DFT results

Task: estimate the ωB97M-V//ωB97X-D3(BJ) result for the gas-phase ion-pair formation e⁻ + [Cu(iPr-amd)]2 → Cu(iPr-amd)⁺ + Cu(iPr-amd)⁻ (rearranged) + e⁻ (iPr-amd: N,N'-diisopropylacetamidinato) (remark: not checked against measurements).
Answer: thermochemical threshold at 0 K 10.02 eV

Task: estimate the harmonic transition-state theory on RPBE//rev-vdW-DF2 result for the reaction Rh(C2H4)(Cp)* → Rh(C2H4)* + (Cp)* on Si-terminated MnP-type RhSi(011) (axes b < a < c) (remark: the barrier may be far too high, as the path may not begin at the reactant's lowest pose; DFT didn't follow the whole path).
Answer: log10 of the forward rate coefficient in s⁻¹ at 200 °C 6.1, log10 of the forward rate coefficient in s⁻¹ at 300 °C 7.2, log10 of the forward rate coefficient in s⁻¹ at 400 °C 8.0 and log10(k$_{rev}$/s⁻¹) at 300 °C, per site at unit coverages 6.4

Task: estimate the DFT (r2SCAN) result for an In atom (neighbours O at 2.10, 2.11, 2.16 and 2.17 Å; nearest metal In at 3.15 Å; 1.96 Å from the defect) with the most spin in its sphere at an O vacancy (charge +1; the missing O was bonded to 2 In and 1 Ga; nearest metals In at 1.9 Å, In at 2.0 Å, Ga at 2.1 Å, Ga at 2.9 Å and In at 3.5 Å) in amorphous InGaZnO4 of low density (5.24 g/cm³) (remark: a learned potential made the glass; this form is never the stable one in HSE06).
Answer: s contribution to the local spin moment in the PAW sphere 0.079 electrons, p contribution to the atom's net spin in its projector augmented-wave (PAW) sphere 0.049 electrons and l = 2 spin population in the atom's PAW augmentation sphere 0.014 electrons

Task: estimate the DFT-LDA result for planar-constrained hexagonal h-Al$_{0.67}$Sc$_{0.33}$N with 8.33% of the cations replaced by Y (epitaxially strained to the (0001) plane of the wurtzite phase at 0% biaxial strain, single Al$_{28}$Sc$_{16}$Y$_4$N$_{48}$ SQS) (remark: not checked against measurements).
Answer: energy relative to the wurtzite film 173.4 meV per formula unit

Task: estimate the r²SCAN+rVV10 result for neodymium-doped ZrO$_2$ in the polar Pca2_1 phase, Nd on 6.25% of cation sites with compensating V_O on 1.56% of O sites (stress-free, Zr$_{30}$Nd$_2$O$_{63}$ SQS supercell, one configuration).
Answer: mean Z* of Nd 4.18 e, mean Z* of Zr 5.35 e and mean Z* of O -2.68 e

Task: estimate the dielectric-dependent r²SCAN hybrid on r²SCAN geometries result for Sn on Si's site at the Si core of the basal 30° Shockley partial in SiC (P63mc) (4H polytype, Burgers vector 1/3⟨1-100⟩, line along ⟨11-20⟩, glide plane (0001), core structure: glide set, with its core atoms paired along the line, one defect per 12.3 Å of line) (remark: the same calculation in r2SCAN missed its lab check in Si).
Answer: dislocation binding energy of the defect with charge 0, positive if attractive 0.63 eV

Task: estimate the r²SCAN+rVV10 result for an inhibitor layer of tris(dimethylamino)(methyl)silane (bound by SiMe(NMe2)3 → SiC5H15N2* + C2H6N*) on bare Mo(110) (1.54 nm² cell, 0.7 molecules per nm²).
Answer: vdW surface coverage fraction 0.47, maximum pinhole diameter 6.3 Å and mean z$_{top}$ of the molecules above the surface 4.7 Å

Q: What does DFT (r2SCAN) give for As on Si's site next to N on Si's site in diamond cubic Si (Fd-3m) (charge 0, C3v symmetry)?
A: The mean bond length d_N–Si from the defect N to its 3 nearest Si atoms (64-atom host supercell, 1×1×1 k-mesh) is 1.837 Å and the total magnetic moment (spin contribution) is 0 μ_B.